Computed values

crystal & space group & functional & result \\
\hline
NaNi3O6 & C2/m & r²SCAN+U & atomic volume 11.5 Å³ per atom \\
BeCO$_3$ & #82 & DFT-r2SCAN & total magnetic moment per atom 0.00 μB per atom \\